DFT results

crystal  space group  functional  remark  result
HfSc$_2$N$_3$  P$\bar{3}$m1  the Boltzmann equation for a metal (on r2SCAN's electron-phonon coupling, with PBEsol's spin-orbit correction)  -  r2SCAN electron mean free path at 300 K, including any spin-orbit correction 11.7 nm; phonon-limited electrical resistivity at 300 K (r2SCAN, including any spin-orbit correction) 13.26 μΩ·cm; line resistivity at 8 nm linewidth and 300 K (square cross-section, r2SCAN with any spin-orbit coupling correction) 28.8 μΩ·cm; Drude relaxation time at 300 K (r2SCAN, with any spin-orbit correction) 12.9 fs; ρ$_{max}$/ρ$_{min}$ over crystal directions 1.38; minimum eigenvalue of the electron-phonon resistivity tensor ρ$_e$-ph at 300 K 12.04 μΩ·cm
β-gallium  -  phonons alone in r2SCAN, at 300 K  relaxed again into space group Cmcm  r2SCAN electron mean free path at 300 K, including any spin-orbit correction 8.0 nm; phonon-limited electrical resistivity at 300 K (r2SCAN, including any spin-orbit correction) 9.76 μΩ·cm
YCa$_2$Sr$_6$O$_9$  R$\bar{3}$  phonons alone in r2SCAN, at 300 K  -  r2SCAN electron mean free path at 300 K, including any spin-orbit correction 12.1 nm; phonon-limited electrical resistivity at 300 K 32.62 μΩ·cm
In$_3$SbSe$_2$  I4/mmm  the Boltzmann equation for a metal (on r2SCAN's electron-phonon coupling, with PBEsol's spin-orbit correction)  -  r2SCAN electron mean free path at 300 K, including any spin-orbit correction 6.2 nm; phonon-limited electrical resistivity at 300 K (r2SCAN, including any spin-orbit correction) 32.96 μΩ·cm; line resistivity at 8 nm linewidth and 300 K (square cross-section, r2SCAN with any spin-orbit coupling correction) 45.9 μΩ·cm; Drude relaxation time at 300 K (r2SCAN, with any spin-orbit correction) 5.2 fs; ρ$_{max}$/ρ$_{min}$ over crystal directions 1.64; minimum eigenvalue of the electron-phonon resistivity tensor ρ$_e$-ph at 300 K 28.65 μΩ·cm